HSE06 gives rhombohedral GeSb₂Se₄ (R3m) a theoretical energy band gap of 0.44 eV. PET-MAD-S 1.6 (machine-learned potential) predicts that monoclinic Sn₂Ge₃S₂Te₃ (Cm) (remark: without LO-TO splitting) has an ω_max(Γ) of 254 1/cm. PBEsol0 gives monoclinic Ga₂LuScO₆ (Cm) a theoretical energy band gap of 4.91 eV. LDA gives rhombohedral LiAgCl₂(112̄0) surface (R3m) (slab thickness = 8.0 Å) a CBM depth below vacuum of 4.07 eV.